First-principles data

According to vdW-DF3-opt1, WMoVCrC2 (space group P4mm) (on the lattice of NbMoVCrC2) has a near-Fermi-level density of states (DOS, window half-width ≈ 0.2 eV) of 0.528 states/eV per atom.